Simulation summary

| Compound | Symmetry | Functional | Energy of mixing from InN and InP in the P63mc structure [meV/atom] |
|---|---|---|---|
| In8P7N | P3m1 | DFT-PBEsol | 44.23 |